First-principles data

Within HSE06, enargite (AsCu3S4) is found to have a modulus of elasticity in tension of 88.1 GPa, an elastic shear modulus of 34 GPa, a bulk modulus of elasticity of 73 GPa and a universal elastic anisotropy index A^U of 0.26. Experiment gives AsCu3S4 (phase not stated) a Young's modulus of 132 GPa (298 K) and a shear modulus of 47.5 GPa (298 K, ultrasound).